{"formula": "CoSi", "sg": "P213", "case": "B20 structure, in tension along [111], other stresses relaxed", "xc": "DFT (r2SCAN)", "interatomic distance of the most elongated Co-Si neighbor pair at 27.5% strain in tension [Å]": 2.955, "interatomic distance of the most elongated Co-Si neighbor pair at 30% strain in tension [Å]": 3.097}